Relaxed structures from a DFT study of Li on Zn's site next to N on O's site in ZnO (P63mc)

They can include metastable forms and reference structures, such as a clean host or a free molecule. Learned potentials proposed many of the starting structures, and made any amorphous part.

A periodic cell (LiNO149Zn149, charge -1, net moment 1 μB), relaxed in HSE06:
300
Lattice="16.2469 0 0 -8.1234 14.0702 0 0 0 15.663" pbc="T T T"
Zn 9.75 1.878 -0.001
Zn 12.994 1.878 -0.001
Zn -1.626 4.69 0
Zn 8.124 4.69 0
Zn 11.372 4.687 -0.001
Zn 3.249 7.504 -0.001
Zn 3.249 13.134 0
O -0.009 1.884 1.986
O 3.249 1.881 1.978
O 6.507 1.884 1.986
O 9.751 1.878 1.988
O 12.994 1.878 1.988
O -1.627 4.689 1.989
O 1.623 4.692 1.986
O 4.874 4.692 1.986
O 8.124 4.689 1.989
O 11.372 4.687 1.988
O -3.247 7.493 1.986
O 0.001 7.503 1.986
O 3.249 7.504 1.988
O 6.497 7.503 1.986
O 9.745 7.493 1.986
O -4.875 10.294 1.983
O -1.621 10.316 1.978
O 1.626 10.318 1.986
O 4.871 10.318 1.986
O 8.119 10.316 1.978
O -6.521 13.145 1.982
O -3.228 13.145 1.983
O 0.011 13.136 1.986
O 3.249 13.134 1.989
O 6.487 13.136 1.986
Zn -4.874 12.194 2.541
Zn 1.623 0.94 2.593
Zn 4.875 0.94 2.593
Zn 8.123 0.938 2.608
Zn 11.372 0.938 2.612
Zn 14.621 0.938 2.608
Zn 3.249 3.75 2.603
Zn 0 3.754 2.61
Zn 6.498 3.754 2.61
Zn 9.748 3.752 2.612
Zn 12.997 3.752 2.612
Zn -1.623 6.566 2.61
Zn 1.624 6.566 2.609
Zn 4.873 6.566 2.609
Zn 8.121 6.566 2.61
Zn 11.372 6.566 2.608
Zn -3.249 9.378 2.593
Zn -0.003 9.382 2.603
Zn 3.249 9.38 2.609
Zn 6.5 9.382 2.603
Zn 9.747 9.378 2.593
Zn -1.623 12.195 2.593
Zn 1.626 12.193 2.61
Zn 4.872 12.193 2.61
Zn 8.121 12.195 2.593
O 1.623 0.943 4.585
O 4.875 0.943 4.585
O 8.125 0.939 4.596
O 11.372 0.938 4.6
O 14.62 0.939 4.596
O -0.001 3.754 4.598
O 3.249 3.755 4.592
O 6.499 3.754 4.598
O 9.748 3.752 4.6
O 12.997 3.752 4.6
O -1.624 6.565 4.598
O 1.625 6.567 4.597
O 4.873 6.567 4.597
O 8.121 6.565 4.598
O 11.372 6.564 4.596
O -3.246 9.377 4.585
O 0.002 9.379 4.592
O 3.249 9.38 4.597
O 6.496 9.379 4.592
O 9.744 9.377 4.585
O -4.875 12.194 4.553
O -1.62 12.193 4.585
O 1.626 12.194 4.598
O 4.872 12.194 4.598
O 8.118 12.193 4.585
Zn 0.002 1.874 5.216
Zn 3.249 1.874 5.21
Zn 6.496 1.874 5.216
Zn 9.747 1.876 5.223
Zn 12.998 1.876 5.223
Zn -1.625 4.691 5.223
Zn 1.625 4.689 5.22
Zn 4.872 4.689 5.22
Zn 8.123 4.691 5.223
Zn 11.372 4.691 5.223
Zn -3.25 7.507 5.216
Zn -0.001 7.506 5.22
Zn 3.249 7.504 5.222
Zn 6.498 7.506 5.22
Zn 9.748 7.507 5.216
Zn -4.875 10.325 5.19
Zn -1.627 10.319 5.21
Zn 1.623 10.318 5.22
Zn 4.875 10.318 5.22
Zn 8.125 10.319 5.21
Zn -6.493 13.129 5.19
Zn -3.256 13.129 5.19
Zn -0.003 13.131 5.216
Zn 3.249 13.132 5.223
Zn 6.501 13.131 5.216
O 0 1.876 7.202
O 3.249 1.876 7.196
O 6.498 1.876 7.202
O 9.748 1.876 7.209
O 12.997 1.876 7.209
O -1.625 4.691 7.209
O 1.625 4.69 7.206
O 4.873 4.69 7.206
O 8.123 4.691 7.209
O 11.372 4.69 7.209
O -3.25 7.505 7.202
O 0 7.505 7.206
O 3.249 7.504 7.208
O 6.498 7.505 7.206
O 9.748 7.505 7.202
O -4.875 10.32 7.178
O -1.625 10.318 7.196
O 1.624 10.318 7.206
O 4.874 10.318 7.206
O 8.123 10.318 7.196
O -6.498 13.132 7.178
O -3.251 13.132 7.178
O -0.001 13.132 7.202
O 3.249 13.132 7.209
O 6.499 13.132 7.202
Zn 1.627 0.929 7.824
Zn 4.871 0.929 7.824
Zn 8.119 0.936 7.832
Zn 11.372 0.938 7.835
Zn 14.625 0.936 7.832
Zn 0.001 3.749 7.833
Zn 3.249 3.746 7.831
Zn 6.497 3.749 7.833
Zn 9.747 3.753 7.835
Zn 12.997 3.753 7.835
Zn -1.628 6.569 7.833
Zn 1.623 6.566 7.833
Zn 4.875 6.566 7.833
Zn 8.125 6.569 7.833
Zn 11.372 6.57 7.832
Zn -3.256 9.387 7.824
Zn -0.006 9.383 7.831
Zn 3.249 9.382 7.833
Zn 6.503 9.383 7.831
Zn 9.754 9.387 7.824
Zn -4.875 12.194 7.82
Zn -1.634 12.197 7.824
Zn 1.62 12.195 7.833
Zn 4.877 12.195 7.833
Zn 8.132 12.197 7.824
O 1.626 0.936 9.802
O 4.872 0.937 9.802
O 8.122 0.938 9.815
O 11.372 0.939 9.819
O 14.623 0.938 9.815
O 0 3.751 9.817
O 3.249 3.751 9.815
O 6.498 3.751 9.817
O 9.748 3.752 9.819
O 12.997 3.752 9.819
O -1.626 6.567 9.817
O 1.624 6.566 9.818
O 4.874 6.566 9.818
O 8.124 6.567 9.817
O 11.372 6.568 9.815
O -3.251 9.382 9.802
O -0.002 9.381 9.815
O 3.249 9.381 9.818
O 6.499 9.381 9.815
O 9.748 9.382 9.802
O -4.875 12.194 9.79
O -1.627 12.194 9.802
O 1.623 12.195 9.817
O 4.875 12.195 9.817
O 8.125 12.194 9.802
Zn 0.009 1.868 10.444
Zn 3.249 1.866 10.442
Zn 6.489 1.868 10.444
Zn 9.744 1.874 10.445
Zn 13.001 1.874 10.445
Zn -1.624 4.691 10.444
Zn 1.625 4.687 10.444
Zn 4.872 4.687 10.444
Zn 8.121 4.691 10.444
Zn 11.372 4.694 10.445
Zn -3.252 7.516 10.444
Zn -0.003 7.507 10.444
Zn 3.249 7.504 10.444
Zn 6.501 7.507 10.444
Zn 9.75 7.516 10.444
Zn -1.634 10.323 10.442
Zn 1.621 10.319 10.444
Zn 4.877 10.319 10.444
Zn 8.132 10.323 10.442
Zn -0.012 13.128 10.444
Zn 3.249 13.13 10.444
Zn 6.51 13.128 10.444
Zn -4.875 10.331 10.471
Zn -6.488 13.126 10.471
Zn -3.261 13.126 10.471
O 0 1.88 12.425
O 3.249 1.882 12.423
O 6.497 1.88 12.425
O 9.747 1.876 12.429
O 12.998 1.876 12.429
O -1.624 4.691 12.428
O 1.626 4.693 12.428
O 4.872 4.693 12.428
O 8.122 4.691 12.428
O 11.372 4.691 12.429
O -3.246 7.503 12.425
O 0.002 7.504 12.428
O 3.249 7.504 12.429
O 6.495 7.504 12.428
O 9.744 7.503 12.425
O -4.875 10.311 12.417
O -1.62 10.316 12.423
O 1.625 10.316 12.428
O 4.872 10.316 12.428
O 8.118 10.315 12.423
O -6.506 13.136 12.417
O -3.243 13.136 12.417
O 0.003 13.13 12.425
O 3.249 13.131 12.428
O 6.495 13.13 12.425
Li -4.875 12.194 12.865
Zn 1.635 0.9 13.041
Zn 4.863 0.9 13.042
Zn 8.113 0.933 13.047
Zn 14.631 0.933 13.047
Zn 11.372 6.577 13.047
Zn -3.277 9.409 13.042
Zn 9.775 9.409 13.042
Zn -1.664 12.204 13.042
Zn 8.161 12.204 13.041
Zn 11.372 0.936 13.05
Zn 0.002 3.747 13.05
Zn 3.249 3.743 13.053
Zn 6.495 3.747 13.05
Zn 9.746 3.753 13.05
Zn 12.999 3.753 13.05
Zn -1.628 6.571 13.05
Zn 1.623 6.566 13.054
Zn 4.874 6.566 13.054
Zn 8.126 6.571 13.05
Zn -0.008 9.385 13.053
Zn 3.249 9.381 13.054
Zn 6.506 9.385 13.053
Zn 1.618 12.194 13.05
Zn 4.879 12.194 13.05
O 8.133 0.944 15.036
O 11.372 0.939 15.038
O 14.611 0.944 15.036
O 1.601 0.972 15.033
O 4.897 0.972 15.033
O -0.004 3.763 15.037
O 3.249 3.756 15.04
O 6.502 3.763 15.038
O 9.748 3.752 15.038
O 12.996 3.752 15.038
O -1.618 6.558 15.037
O 1.625 6.567 15.041
O 4.872 6.567 15.041
O 8.116 6.558 15.037
O 11.372 6.554 15.036
O -3.232 9.343 15.033
O 9.73 9.343 15.033
O 0.002 9.379 15.04
O 3.249 9.379 15.041
O 6.495 9.379 15.04
O -1.584 12.197 15.033
O 1.635 12.192 15.037
O 4.862 12.192 15.037
O 8.082 12.198 15.033
N -4.874 12.194 15.223
Zn 3.249 1.861 15.645
Zn -4.874 10.306 15.614
Zn -1.638 10.326 15.645
Zn 8.136 10.326 15.645
Zn -6.51 13.139 15.613
Zn -3.239 13.139 15.614
Zn -0.011 1.885 15.658
Zn 6.509 1.885 15.658
Zn 1.625 4.688 15.66
Zn 4.873 4.688 15.66
Zn -3.247 7.491 15.658
Zn -0.002 7.506 15.66
Zn 6.5 7.506 15.66
Zn 9.745 7.491 15.658
Zn 1.622 10.319 15.66
Zn 4.876 10.319 15.66
Zn 0.013 13.137 15.658
Zn 6.485 13.137 15.658

A periodic cell (LiNO149Zn149, charge -1, net moment 1 μB), relaxed in DD-r2SCAN (23.1% exact exchange):
300
Lattice="16.1289 0 0 -8.0644 13.968 0 0 0 15.5288" pbc="T T T"
O -0.01 1.871 1.967
O 3.225 1.868 1.957
O 6.46 1.871 1.967
O 9.68 1.864 1.969
O 12.899 1.864 1.969
O -1.615 4.655 1.97
O 1.611 4.658 1.967
O 4.839 4.658 1.967
O 8.065 4.655 1.97
O 11.29 4.652 1.969
O -3.224 7.437 1.967
O 0.001 7.448 1.967
O 3.225 7.45 1.969
O 6.449 7.448 1.967
O 9.674 7.437 1.967
O -4.839 10.219 1.956
O -1.609 10.241 1.957
O 1.615 10.243 1.967
O 4.836 10.243 1.967
O 8.059 10.241 1.957
O -6.473 13.049 1.956
O -3.205 13.049 1.956
O 0.011 13.041 1.967
O 3.225 13.039 1.97
O 6.439 13.041 1.967
Zn -4.839 12.106 2.508
Zn 1.611 0.933 2.563
Zn 4.84 0.933 2.563
Zn 8.065 0.932 2.582
Zn 11.29 0.931 2.586
Zn 14.515 0.932 2.582
Zn 0 3.727 2.584
Zn 3.225 3.723 2.576
Zn 6.451 3.727 2.584
Zn 9.677 3.725 2.586
Zn 12.902 3.725 2.586
Zn -1.611 6.518 2.584
Zn 1.612 6.519 2.583
Zn 4.838 6.519 2.584
Zn 8.062 6.518 2.584
Zn 11.29 6.518 2.582
Zn -3.226 9.31 2.563
Zn -0.003 9.313 2.576
Zn 3.225 9.312 2.584
Zn 6.453 9.313 2.576
Zn 9.676 9.31 2.563
Zn -1.611 12.106 2.563
Zn 1.614 12.104 2.584
Zn 4.836 12.104 2.584
Zn 8.062 12.106 2.563
O 1.611 0.937 4.54
O 4.839 0.937 4.54
O -3.222 9.309 4.54
O 9.673 9.309 4.54
O -4.839 12.106 4.504
O -1.608 12.104 4.54
O 8.059 12.104 4.54
O 8.066 0.932 4.555
O 11.29 0.932 4.559
O 14.513 0.932 4.555
O -0.001 3.727 4.557
O 3.225 3.728 4.55
O 6.451 3.727 4.557
O 9.677 3.725 4.559
O 12.902 3.725 4.559
O -1.612 6.517 4.557
O 1.613 6.519 4.556
O 4.838 6.519 4.556
O 8.062 6.517 4.557
O 11.29 6.516 4.555
O 0.002 9.311 4.55
O 3.225 9.312 4.556
O 6.448 9.311 4.55
O 1.614 12.105 4.557
O 4.836 12.105 4.557
Zn -4.839 10.251 5.136
Zn -6.446 13.033 5.136
Zn -3.233 13.033 5.136
Zn 0.002 1.86 5.166
Zn 3.225 1.86 5.159
Zn 6.448 1.86 5.166
Zn 9.676 1.862 5.175
Zn 12.903 1.862 5.175
Zn -1.613 4.656 5.175
Zn 1.613 4.655 5.171
Zn 4.837 4.655 5.171
Zn 8.063 4.656 5.175
Zn 11.29 4.657 5.175
Zn 3.225 7.45 5.173
Zn -3.227 7.453 5.166
Zn -0.001 7.451 5.171
Zn 6.451 7.451 5.171
Zn 9.677 7.453 5.166
Zn -1.616 10.245 5.159
Zn 1.611 10.243 5.171
Zn 4.839 10.243 5.171
Zn 8.066 10.245 5.159
Zn -0.004 13.036 5.166
Zn 3.225 13.037 5.175
Zn 6.454 13.036 5.166
O 0 1.862 7.137
O 3.225 1.862 7.13
O 6.45 1.862 7.137
O 9.676 1.862 7.146
O 12.903 1.862 7.146
O -1.613 4.656 7.146
O 1.613 4.656 7.142
O 4.837 4.656 7.142
O 8.063 4.656 7.146
O 11.29 4.656 7.146
O 3.225 7.45 7.144
O -3.227 7.451 7.137
O 0 7.45 7.142
O 6.451 7.45 7.142
O 9.677 7.451 7.137
O -4.839 10.245 7.108
O -1.614 10.244 7.13
O 1.612 10.243 7.142
O 4.838 10.243 7.142
O 8.064 10.244 7.13
O -6.451 13.036 7.108
O -3.228 13.036 7.108
O -0.002 13.037 7.137
O 3.225 13.036 7.146
O 6.452 13.037 7.137
Zn -4.839 12.106 7.742
Zn 1.615 0.921 7.751
Zn 4.835 0.921 7.751
Zn 8.06 0.929 7.76
Zn 11.29 0.931 7.764
Zn 14.519 0.929 7.76
Zn 0.001 3.721 7.761
Zn 3.225 3.718 7.759
Zn 6.449 3.721 7.761
Zn 9.676 3.725 7.764
Zn 12.903 3.725 7.764
Zn -1.616 6.522 7.761
Zn 1.611 6.518 7.762
Zn 4.839 6.518 7.762
Zn 8.066 6.522 7.761
Zn 11.29 6.523 7.76
Zn -3.234 9.32 7.751
Zn -0.006 9.315 7.759
Zn 3.225 9.313 7.762
Zn 6.457 9.315 7.759
Zn 9.684 9.32 7.751
Zn -1.624 12.108 7.751
Zn 1.608 12.106 7.761
Zn 4.842 12.106 7.761
Zn 8.074 12.108 7.751
O 1.614 0.928 9.714
O 4.836 0.928 9.714
O 8.063 0.931 9.729
O 11.29 0.932 9.733
O 14.517 0.931 9.729
O 0 3.723 9.73
O 3.225 3.723 9.728
O 6.451 3.723 9.73
O 9.677 3.725 9.733
O 12.902 3.725 9.733
O -1.615 6.52 9.73
O 1.612 6.518 9.732
O 4.839 6.518 9.732
O 8.065 6.52 9.73
O 11.29 6.52 9.729
O -3.229 9.315 9.714
O -0.002 9.313 9.728
O 3.225 9.313 9.732
O 6.453 9.313 9.728
O 9.679 9.315 9.714
O -4.839 12.106 9.697
O -1.617 12.106 9.714
O 1.611 12.106 9.73
O 4.84 12.106 9.73
O 8.068 12.106 9.714
Zn 0.009 1.854 10.35
Zn 3.225 1.852 10.347
Zn 6.441 1.854 10.35
Zn -1.612 4.657 10.35
Zn 1.613 4.653 10.35
Zn 4.837 4.653 10.35
Zn 8.062 4.657 10.35
Zn -3.229 7.463 10.35
Zn -0.003 7.453 10.35
Zn 6.453 7.453 10.35
Zn 9.679 7.463 10.35
Zn -1.623 10.249 10.347
Zn 1.609 10.244 10.35
Zn 4.842 10.244 10.35
Zn 8.073 10.249 10.347
Zn -0.013 13.033 10.35
Zn 3.225 13.035 10.35
Zn 6.463 13.033 10.35
Zn 9.673 1.86 10.351
Zn 12.906 1.86 10.351
Zn 11.29 4.661 10.351
Zn 3.225 7.45 10.35
Zn -4.839 10.26 10.377
Zn -6.438 13.029 10.377
Zn -3.241 13.029 10.377
O 0.001 1.867 12.316
O 3.225 1.87 12.313
O 6.449 1.867 12.316
O 9.676 1.862 12.321
O 12.903 1.862 12.321
O -1.612 4.657 12.319
O 1.614 4.659 12.319
O 4.837 4.659 12.319
O 8.062 4.657 12.319
O 11.29 4.657 12.321
O -3.222 7.449 12.316
O 0.003 7.45 12.319
O 3.225 7.45 12.32
O 6.448 7.45 12.319
O 9.672 7.449 12.316
O -4.839 10.236 12.309
O -1.607 10.24 12.313
O 1.614 10.241 12.319
O 4.836 10.241 12.319
O 8.057 10.24 12.313
O -6.459 13.041 12.309
O -3.22 13.041 12.309
O 0.002 13.034 12.316
O 3.225 13.035 12.319
O 6.448 13.034 12.316
Li -4.839 12.106 12.774
Zn 1.624 0.895 12.926
Zn 4.826 0.895 12.926
Zn 8.054 0.925 12.931
Zn 11.29 0.929 12.934
Zn 14.525 0.925 12.931
Zn 0.003 3.72 12.934
Zn 3.225 3.717 12.937
Zn 6.448 3.72 12.934
Zn 9.675 3.726 12.934
Zn 12.904 3.726 12.934
Zn -1.616 6.524 12.934
Zn 1.612 6.518 12.938
Zn 4.838 6.518 12.938
Zn 8.066 6.524 12.934
Zn 11.29 6.53 12.931
Zn -3.252 9.34 12.926
Zn -0.007 9.316 12.937
Zn 3.225 9.313 12.938
Zn 6.457 9.316 12.937
Zn 9.702 9.34 12.926
Zn -1.651 12.113 12.926
Zn 1.607 12.105 12.934
Zn 4.844 12.105 12.934
Zn 8.101 12.113 12.926
O 8.075 0.938 14.905
O 11.29 0.932 14.907
O 14.504 0.938 14.905
O 1.588 0.968 14.901
O 4.863 0.968 14.901
O -0.005 3.736 14.906
O 3.225 3.729 14.909
O 6.455 3.736 14.906
O 9.677 3.724 14.907
O 12.902 3.724 14.907
O -1.606 6.509 14.906
O 1.614 6.519 14.91
O 4.837 6.519 14.91
O 8.056 6.509 14.906
O 11.29 6.506 14.905
O -3.207 9.272 14.901
O 0.003 9.31 14.909
O 3.225 9.311 14.91
O 6.447 9.31 14.909
O 9.657 9.272 14.901
O -1.569 12.109 14.901
O 1.624 12.103 14.906
O 4.826 12.103 14.906
O 8.02 12.108 14.901
N -4.839 12.106 15.074
Zn 3.225 1.848 15.506
Zn -0.014 1.873 15.52
Zn 6.464 1.873 15.52
Zn 9.68 1.865 15.524
Zn 12.899 1.865 15.524
Zn -1.615 4.655 15.525
Zn 1.613 4.654 15.522
Zn 4.837 4.654 15.522
Zn 8.066 4.655 15.525
Zn 11.29 4.652 15.524
Zn -3.223 7.433 15.52
Zn 3.225 7.45 15.524
Zn 9.674 7.433 15.52
Zn -0.002 7.451 15.522
Zn 6.452 7.451 15.522
Zn -4.839 10.226 15.47
Zn 1.61 10.244 15.522
Zn 4.84 10.244 15.522
Zn -1.626 10.25 15.506
Zn 8.076 10.25 15.506
Zn -6.468 13.046 15.47
Zn -3.211 13.046 15.47
Zn 0.015 13.043 15.52
Zn 3.225 13.039 15.525
Zn 6.435 13.043 15.52

A periodic cell (LiNO149Zn149, charge -1, net moment 1 μB), relaxed in r2SCAN:
300
Lattice="16.1778 0 0 -8.0889 14.0103 0 0 0 15.6339" pbc="T T T"
Zn 9.71 1.87 -0.002
Zn 12.938 1.87 -0.002
Zn -1.62 4.669 0
Zn 8.09 4.669 0
Zn 11.324 4.666 -0.002
Zn 3.235 7.472 -0.001
Zn 3.235 13.079 0
O -0.01 1.876 1.977
O 3.235 1.873 1.966
O 6.48 1.876 1.977
O 9.709 1.87 1.979
O 12.938 1.87 1.979
O -1.62 4.669 1.98
O 1.616 4.672 1.977
O 4.853 4.672 1.977
O 8.09 4.669 1.98
O 11.324 4.667 1.979
O -3.234 7.46 1.977
O 0.001 7.471 1.977
O 3.235 7.472 1.979
O 6.469 7.471 1.977
O 9.704 7.46 1.977
O -4.854 10.25 1.96
O -1.615 10.272 1.966
O 1.619 10.274 1.977
O 4.85 10.274 1.977
O 8.084 10.272 1.966
O -6.493 13.089 1.96
O -3.215 13.089 1.96
O 0.011 13.08 1.977
O 3.235 13.078 1.98
O 6.459 13.08 1.977
Zn -4.854 12.142 2.527
Zn 1.616 0.936 2.582
Zn 4.854 0.935 2.582
Zn 8.089 0.935 2.602
Zn 11.324 0.934 2.607
Zn 14.558 0.935 2.603
Zn 0 3.739 2.605
Zn 3.235 3.733 2.596
Zn 6.47 3.739 2.605
Zn 9.706 3.736 2.607
Zn 12.942 3.736 2.607
Zn -1.616 6.537 2.605
Zn 1.617 6.538 2.604
Zn 4.853 6.538 2.604
Zn 8.086 6.537 2.605
Zn 11.324 6.537 2.602
Zn -3.236 9.338 2.582
Zn -0.003 9.342 2.596
Zn 3.235 9.34 2.604
Zn 6.473 9.342 2.596
Zn 9.706 9.338 2.582
Zn -1.616 12.143 2.582
Zn 1.619 12.141 2.605
Zn 4.851 12.141 2.605
Zn 8.086 12.143 2.582
O -4.854 12.142 4.529
O 1.616 0.938 4.566
O 4.854 0.938 4.566
O 8.09 0.935 4.582
O 11.324 0.934 4.586
O 14.558 0.935 4.582
O -0.001 3.738 4.584
O 3.235 3.738 4.577
O 6.471 3.738 4.584
O 9.706 3.736 4.586
O 12.941 3.736 4.586
O -1.617 6.537 4.584
O 1.618 6.538 4.584
O 4.852 6.538 4.584
O 8.087 6.537 4.584
O 11.324 6.536 4.582
O -3.233 9.338 4.566
O 0.001 9.339 4.577
O 3.235 9.34 4.584
O 6.469 9.339 4.577
O 9.703 9.338 4.566
O -1.614 12.141 4.566
O 1.619 12.142 4.584
O 4.851 12.142 4.584
O 8.084 12.141 4.566
Zn 0.003 1.865 5.204
Zn 3.235 1.865 5.197
Zn 6.467 1.865 5.204
Zn 9.705 1.868 5.213
Zn 12.943 1.868 5.213
Zn -1.618 4.67 5.213
Zn 1.619 4.669 5.21
Zn 4.851 4.669 5.21
Zn 8.088 4.67 5.213
Zn 11.324 4.671 5.213
Zn -3.237 7.477 5.204
Zn -0.001 7.474 5.21
Zn 3.235 7.472 5.212
Zn 6.471 7.474 5.21
Zn 9.707 7.477 5.204
Zn -4.854 10.283 5.175
Zn -1.621 10.276 5.197
Zn 1.615 10.274 5.21
Zn 4.854 10.274 5.21
Zn 8.091 10.276 5.197
Zn -6.465 13.072 5.175
Zn -3.243 13.072 5.175
Zn -0.005 13.075 5.204
Zn 3.235 13.076 5.213
Zn 6.475 13.075 5.204
O 0.001 1.867 7.182
O 3.235 1.867 7.175
O 6.469 1.867 7.182
O 9.706 1.868 7.191
O 12.942 1.868 7.191
O -1.618 4.671 7.191
O 1.618 4.67 7.188
O 4.852 4.67 7.188
O 8.088 4.671 7.191
O 11.324 4.671 7.191
O -3.237 7.474 7.182
O 0 7.473 7.188
O 3.235 7.472 7.19
O 6.47 7.473 7.188
O 9.706 7.474 7.182
O -4.854 10.277 7.154
O -1.619 10.275 7.175
O 1.617 10.274 7.188
O 4.853 10.274 7.188
O 8.089 10.275 7.175
O -6.47 13.075 7.154
O -3.238 13.075 7.154
O -0.002 13.076 7.182
O 3.235 13.076 7.191
O 6.472 13.076 7.182
Zn 1.621 0.923 7.808
Zn 4.849 0.923 7.808
Zn 8.084 0.932 7.816
Zn 11.324 0.934 7.82
Zn 14.564 0.932 7.816
Zn 0.001 3.732 7.817
Zn 3.235 3.729 7.815
Zn 6.469 3.732 7.817
Zn 9.706 3.737 7.82
Zn 12.942 3.736 7.82
Zn -1.621 6.542 7.817
Zn 1.616 6.538 7.818
Zn 4.854 6.538 7.818
Zn 8.091 6.542 7.817
Zn 11.324 6.543 7.816
Zn -3.244 9.349 7.808
Zn -0.007 9.344 7.815
Zn 3.235 9.342 7.818
Zn 6.477 9.344 7.815
Zn 9.714 9.349 7.808
Zn -4.854 12.142 7.801
Zn -1.629 12.145 7.808
Zn 1.613 12.143 7.817
Zn 4.857 12.143 7.817
Zn 8.099 12.145 7.807
O 1.619 0.929 9.778
O 4.851 0.929 9.778
O 8.087 0.933 9.792
O 11.324 0.934 9.796
O 14.561 0.933 9.792
O 0 3.734 9.793
O 3.235 3.733 9.791
O 6.47 3.734 9.793
O 9.706 3.736 9.796
O 12.941 3.736 9.796
O -1.62 6.54 9.793
O 1.616 6.538 9.795
O 4.853 6.538 9.795
O 8.09 6.54 9.793
O 11.324 6.54 9.792
O -3.239 9.345 9.778
O -0.003 9.342 9.791
O 3.235 9.341 9.795
O 6.473 9.342 9.791
O 9.709 9.345 9.778
O -4.854 12.142 9.763
O -1.624 12.143 9.778
O 1.615 12.143 9.793
O 4.855 12.143 9.793
O 8.093 12.143 9.778
Zn 0.01 1.859 10.423
Zn 3.235 1.857 10.422
Zn 6.46 1.859 10.423
Zn 9.702 1.866 10.424
Zn 12.946 1.866 10.424
Zn -1.616 4.671 10.423
Zn 1.618 4.666 10.423
Zn 4.851 4.666 10.423
Zn 8.086 4.671 10.423
Zn 11.324 4.675 10.424
Zn -3.239 7.486 10.423
Zn -0.003 7.475 10.423
Zn 3.235 7.472 10.423
Zn 6.473 7.475 10.423
Zn 9.708 7.486 10.423
Zn -1.628 10.28 10.422
Zn 1.613 10.275 10.423
Zn 4.857 10.275 10.423
Zn 8.098 10.28 10.422
Zn -0.013 13.072 10.423
Zn 3.235 13.074 10.423
Zn 6.483 13.072 10.423
Zn -4.854 10.291 10.454
Zn -6.458 13.068 10.454
Zn -3.25 13.068 10.454
O 0.002 1.872 12.397
O 3.235 1.874 12.395
O 6.468 1.872 12.397
O 9.705 1.867 12.401
O 12.943 1.867 12.401
O -1.617 4.671 12.399
O 1.619 4.673 12.399
O 4.851 4.673 12.399
O 8.086 4.671 12.399
O 11.324 4.672 12.401
O -3.232 7.473 12.397
O 0.002 7.472 12.399
O 3.235 7.472 12.401
O 6.467 7.472 12.399
O 9.702 7.473 12.397
O -4.854 10.272 12.393
O -1.613 10.271 12.395
O 1.618 10.272 12.399
O 4.851 10.272 12.399
O 8.083 10.271 12.395
O -6.474 13.078 12.393
O -3.234 13.078 12.393
O 0.001 13.073 12.397
O 3.235 13.074 12.399
O 6.468 13.073 12.397
Li -4.854 12.142 12.88
Zn 1.628 0.896 13.017
Zn 4.842 0.896 13.017
Zn 8.078 0.928 13.021
Zn 11.324 0.932 13.025
Zn 14.569 0.928 13.021
Zn 0.002 3.731 13.025
Zn 3.235 3.728 13.028
Zn 6.467 3.731 13.025
Zn 9.704 3.737 13.025
Zn 12.943 3.737 13.025
Zn -1.621 6.543 13.025
Zn 1.617 6.538 13.029
Zn 4.853 6.538 13.029
Zn 8.091 6.543 13.025
Zn 11.324 6.55 13.021
Zn -0.008 9.344 13.028
Zn 3.235 9.341 13.029
Zn 6.477 9.344 13.028
Zn -3.264 9.369 13.017
Zn 9.734 9.369 13.017
Zn 1.611 12.142 13.025
Zn 4.859 12.142 13.025
Zn -1.657 12.152 13.017
Zn 8.127 12.152 13.017
O 8.1 0.941 15.002
O 11.324 0.935 15.005
O 14.548 0.941 15.002
O 1.592 0.968 15
O 4.878 0.968 15
O -0.005 3.747 15.004
O 3.235 3.739 15.007
O 6.474 3.747 15.004
O 9.707 3.736 15.005
O 12.941 3.736 15.005
O -1.611 6.529 15.004
O 1.618 6.539 15.008
O 4.851 6.539 15.008
O 8.08 6.529 15.004
O 11.324 6.525 15.002
O -3.219 9.302 15
O 0.002 9.339 15.007
O 3.235 9.339 15.008
O 6.468 9.339 15.007
O 9.689 9.302 15
O -1.577 12.147 15
O 1.629 12.14 15.004
O 4.841 12.14 15.004
O 8.046 12.147 15
N -4.854 12.142 15.165
Zn -0.014 1.878 15.628
Zn 3.235 1.852 15.612
Zn 6.483 1.878 15.628
Zn 1.618 4.668 15.63
Zn 4.852 4.668 15.63
Zn -3.234 7.456 15.628
Zn -0.002 7.474 15.63
Zn 6.472 7.474 15.63
Zn 9.704 7.456 15.628
Zn -4.854 10.271 15.573
Zn -1.632 10.282 15.612
Zn 1.615 10.275 15.63
Zn 4.855 10.275 15.63
Zn 8.102 10.282 15.612
Zn -6.475 13.078 15.573
Zn -3.234 13.078 15.573
Zn 0.014 13.083 15.628
Zn 6.455 13.083 15.628
